First-principles data

tetragonal Ni<sub>3</sub>Ti<sub>5</sub>(110) surface [P4/mmm] (slab thickness = 8.4 Å) was studied in HSE06, where its WF equals 3.95 eV.
Within r2SCAN, trigonal KCs<sub>2</sub>I<sub>3</sub>(11-20) surface [P-3m1] (slab thickness = 5.2 Å) is found to have an E<sub>vac</sub> − E<sub>VBM</sub> of 5.60 eV.